First-principles data

Formula & Symmetry & System & Method & Remark & Total spin magnetic moment of the cell [μB] & Maximum local spin moment [μB] \\
\hline
Mg$_{2}$Hf$_{3}$O$_{8}$ (magnesium hafnium oxide) & P6$_{3}$mc & $\mathrm{In_{Mg}}$ (4-fold site), 1 in every 4 substituted & HSEsol & doubtful & 0.500 & 0.189 \\
HfSiC2 & R3m & Ta substituting for Hf, 1 in 7 & LDA & doubtful & 0.001 & 0.000 \\
potassium tetrachloropalladate(II) & P4/mmm & $\mathrm{Sr_{K}}$, 1-in-8 doping, with +0.75% equibiaxial strain parallel to (001) & PBEsol & doubtful & 0.351 & 0.049 \\
TiSiO4 & F-43m & Bi substituting for Si, 1 in 4 & AM05 & - & 1 & 0.164 \\
Mg2ZnO3 & P-3m1 & N substituting for O (next to 3 Mg and 3 Zn), 1 in 12 & PBEsol+D3(BJ) & - & 1 & 0.382 \\
Sn2Ge3Si3 & P3m1 & In substituting for Ge (site 3 of 3), 1 in 12 & LDA & doubtful & 0.261 & 0.045 \\
ordered Ga$_{0.2}$Al$_{0.8}$N & Imm2 & $\mathrm{C_{N}}$ (next to 2 Al and 2 Ga), 20% C doping & PBE & doubtful & 0.112 & 0.024 \\
ordered W$_{0.75}$Mo$_{0.25}$SeTe & P3m1 & neutral $\mathrm{V_{W}}$ (next to 6 Se), cell size N$_{atoms}$ = 36 & PBEsol & doubtful: the moment doesn't fit the electron count, so bands are partly filled on this k-mesh & 0.952 & 0.070 \\